Computed values

MgCdAgCu (No. 22)
functional: LDA
remark: doubtful: it includes the strain energy of another functional's geometry
ΔH_mix relative to MgAg₂Cu (I4/mmm) and MgCd₂Cu (I4/mmm): -21.54 meV atom⁻¹